We ran r2SCAN on the Li-Mg-Rh-Zn compound LiMgRh₂Zn₂ (space group P1) and found that its average distance from Li to its 14 nearest neighbors is 2.808 angstrom.